When the unimolecular decomposition of gaseous W(PF3)⁻ to PF3 and the atomic anion W⁻ is calculated with ωB97M-V//ωB97X-D3(BJ) (remark: not checked against measurements; includes a large, rough spin-orbit shift; a ground state's spin is unsure), the energy change on dissociation at 0 K is 1.30 eV. We ran ωB97M-V//ωB97X-D3(BJ) on the gas-phase dissociation Rh(O2CH)⁺ → Rh⁺ + O2CH (remark: not checked against measurements; an atom's spin-orbit lowering may be too small) and found that its energy change on dissociation at 0 K is 2.69 eV. When the gas-phase dissociation CuClBr⁻ → CuBr⁻ + Cl is calculated with ωB97M-V//ωB97X-D3(BJ) (remark: not checked against measurements; the double hybrid and the other functionals disagree), the energy change on dissociation at 0 K is 5.41 eV. When the reaction C5F10O⁺(g) → (CF3)2CFCO(g) + CF3⁺(g) (parent molecule: perfluoro(3-methyl-2-butanone)) is calculated with ωB97M-V//ωB97X-D3(BJ) (remark: not checked against measurements), the energy change on dissociation at 0 K is 1.26 eV.